Within rev-vdW-DF2, the reaction SiH2Br2* → SiH2Br* + Br* on Si-terminated Mo3Si(110) (remark: it probably has a faster way to split) is found to have a stretched Si-Br bond length in the TS geometry (bond breaking) of 2.90 Å, a transition-state imaginary-mode wavenumber with immobile slab atoms, sign dropped of 52 cm-1, a net QTAIM charge on the adsorbate in the transition state of -0.76 e and a ZPE difference between transition state and initial state of -0.02 eV.
Within rev-vdW-DF2, the elementary step SiBr₃I* → SiBr₂I* + Br* on Si-terminated MoSi₂(101̄1) (hexagonal phase) (remark: the surface itself rearranges) is found to have a stretched Si-Br bond length in the TS geometry (bond breaking) of 2.56 Å, a transition-state imaginary-mode wavenumber with immobile slab atoms, sign dropped of 25 cm-1, a net QTAIM charge on the adsorbate in the transition state of -0.38 e and a ZPE difference between transition state and initial state of -0.03 eV.